Within r²SCAN, GeS4Si [I-4] (at 300 K) is found to have a median mean free path Λ of thermal energy carriers of 51 nm, a median group velocity of heat-carrying phonons of 2.5 km/s and a median phonon lifetime (heat-carrying modes) of 18 ps.